Within r2SCAN, Zr3Co2Zn3 intermetallic [P-62m] is found to have a mean atoms-in-molecules (AIM) charge on Zr of 1.40 e, a mean atoms-in-molecules (AIM) charge on Co of -1.30 e and a mean atoms-in-molecules (AIM) charge on Zn of -0.53 e.
NaMn3(CO3)4 [R32] was studied in r²SCAN+U, where its mean Na Bader volume equals 8.7 Å³, its mean Mn Bader volume equals 9.4 Å³, its mean C Bader volume equals 3.0 Å³ and its mean O Bader volume equals 13.7 Å³.